We ran r²SCAN on S replacing N (SN) (next to 3 Hf and 3 Zr) in Zr2HfCN2 [P3m1, no. 156] (25% S substitution) and found that its lattice constant a is 3.303 Å, its lattice constant c is 8.366 Å, its mean distance from the doped site to its 6 nearest neighbours is 2.668 Å and its change in volume per atom is 7.810 %.
When a (110)-oriented slab of boron phosphide (thickness t ≈ 11 Å) is calculated with GGA-PBE, the lattice constant a is 3.215 Å, the lattice constant b is 4.547 Å, the mean distance to the nearest neighbour is 1.939 Å and the height between the outermost atoms is 9.924 Å.
Experimentally, AlAs (F-43m) has a density of 3.79 g/cm³ (298 K). When wurtzite aluminum arsenide [P6_3mc, no. 186] is calculated with GGA-PBEsol, the lattice constant a is 4.007 Å, the lattice constant c is 6.587 Å, the density is 3.695 g/cm³, the mean distance to the nearest neighbour is 2.457 Å and the shortest distance between two atoms is 2.457 Å.
When K5Sr2Bi3 intermetallic [I4/mmm, no. 139] is calculated with GGA-PBEsol, the lattice constant a is 5.752 Å, the lattice constant c is 25.87 Å, the density is 3.871 g/cm³, the mean distance to the nearest neighbour is 3.570 Å and the shortest distance between two atoms is 3.392 Å.
When Ta replacing Mo (TaMo) in a sheet of molybdenum diselenide (+0.5% in-plane biaxial strain, 1 in 12 substituted) is calculated with GGA-PBEsol, the lattice constant a is 3.283 Å, the height between the outermost atoms is 3.357 Å, the mean distance from the doped site to its 6 nearest neighbours is 2.560 Å and the change in area per atom is 0.000 %.
When S replacing As (SAs) in ZnSiAsBi [R3m, no. 160] (site fraction 1/7) is calculated with GGA-PBEsol, the lattice constant a is 4.161 Å, the lattice constant c is 20.49 Å, the mean distance from the doped site to its 4 nearest neighbours is 2.397 Å and the change in volume per atom is -0.055 %.
When ordered Hf0.25Zr0.5Ti0.25O2 [I-4, no. 82] is calculated with r²SCAN, the lattice constant a is 5.028 Å and the lattice constant c is 10.44 Å.
We ran GGA-PBE on LiInTe2 [P3m1] and found that its lattice constant a is 4.572 Å and its lattice constant c is 7.472 Å.
When As replacing C (AsC) in Si5C [I-4m2, no. 119] (site fraction 1/5) is calculated with r²SCAN, the lattice constant a is 3.654 Å, the lattice constant c is 15.38 Å, the mean distance from the doped site to its 4 nearest neighbours is 2.493 Å and the change in volume per atom is 4.004 %.
When TiSi [Cmmm] is calculated with GGA-PBE, the lattice constant a is 3.642 Å, the lattice constant b is 4.216 Å and the lattice constant c is 3.814 Å.
We ran GGA-PBEsol on Hf replacing Zr (HfZr) in Zr2CN [R-3m, no. 166] (site fraction 1/14) and found that its lattice constant a is 3.260 Å, its lattice constant c is 15.99 Å, its mean distance from the doped site to its 6 nearest neighbours is 2.284 Å and its change in volume per atom is -0.293 %.
When Al substituting for Cd in CdZnSSe [Pmm2] (1 in 8) is calculated with GGA-PBEsol, the lattice constant a is 4.015 Å, the lattice constant b is 4.050 Å, the lattice constant c is 5.744 Å, the mean distance from the doped site to its 4 nearest neighbours is 2.370 Å and the change in volume per atom is -0.018 %.